Formula	Symmetry	System	Theory	Result
rock-salt InN	-	(001) slab, 11.6 Å thick	PBEsol	γ_surf 0.93 J m-2
Sc2InAl2N5	C2/m, No. 12	(100) slab, 17.6 Å thick	SevenNet-l3i5 (machine-learned potential)	γ_surf 2.10 J m-2
SnSiO4	C2221, No. 20	(110) slab, 15.3 Å thick	PBEsol	γ_surf 0.51 J m-2
TaNbP2	Cm, No. 8	-	r2SCAN+SOC	mean density of states in a window of roughly ±0.4 eV centred on EF 0.182 states/eV per atom